DFT results

lutetium orthoarsenate (I4$_1$/a, tetragonal) / r²SCAN / computed E$_g$ (direct): 4.61 eV
lithium caesium sulphate (F$\bar{4}$3m, cubic) / GGA-PBEsol / computed E$_g$ (direct): 5.40 eV
AgCuB2Se4 (I-4) / HSEsol / computed E$_g$ (direct): 2.52 eV / density ρ: 6.02 g/cm3
lutetium carbodiimide (R32, rhombohedral) / HSE06 / computed E$_g$ (direct): 5.00 eV
HfMo2O8 (P-3m1) / HSE06 / computed E$_g$ (direct): 4.87 eV
TlInSi$_2$Se$_6$ (P1, triclinic) / HSE06 / computed E$_g$ (direct): 3.30 eV
K$_2$SiAs$_2$ (Ibam, orthorhombic) / HSEsol / computed E$_g$ (direct): 2.07 eV / density ρ: 2.95 g/cm3 / formation energy with respect to competing phases: -96 meV/atom
dicobalt trioxide (R$\bar{3}$c, rhombohedral), no spin / r²SCAN+rVV10 / computed E$_g$ (direct): 1.41 eV
Na$_2$SnTe$_2$ (P$\bar{3}$m1, trigonal) / HSEsol / computed E$_g$ (direct): 1.87 eV / density ρ: 4.48 g/cm3 / formation energy with respect to competing phases: 79 meV/atom
RaCu4SnSe4 (Amm2) / HSE06 / computed E$_g$ (direct): 1.33 eV / density ρ: 6.53 g/cm3 / formation energy with respect to competing phases: 41 meV/atom
Rb2BeF4 (Pnma) / PBE0 / computed E$_g$ (direct): 9.68 eV / density ρ: 3.59 g/cm3 / formation energy with respect to competing phases: -32 meV/atom
K$_2$Ag$_2$F$_9$ (C2/m, monoclinic) / r²SCAN / computed E$_g$ (direct): 1.04 eV
AgPd$_2$Br$_5$ (Fdd2, orthorhombic), no spin / r²SCAN+rVV10 / computed E$_g$ (direct): 0.80 eV
lithium lutetium orthosilicate (Pnma, orthorhombic) / HSE06 / computed E$_g$ (direct): 6.59 eV / density ρ: 5.58 g/cm3 / formation energy with respect to competing phases: -2 meV/atom
LiAuF4 (C2/c) / HSE06 / computed E$_g$ (direct): 4.35 eV
ZnHfTeO$_6$ (P$\bar{3}$1c, trigonal) / r²SCANh / computed E$_g$ (direct): 4.68 eV / bandgap calculated with spin–orbit coupling (SOC): 4.63 eV / density ρ: 7.63 g/cm3 / formation energy with respect to competing phases: 1 meV/atom